β-Si3N4(0001) with 6.0 Si-H and 6.0 NH per nm², one impact of a neutral 25 eV Ar atom, incident along the normal, on a line that passes 0.10 Å from H 0.6 Å above the top and 0.53 Å from N 0.2 Å below the top, slab at 0 K / r²SCAN molecular dynamics (remark: one trajectory, not a mean) / peak recoil kinetic energy of any single H atom in the slab: 3.11 eV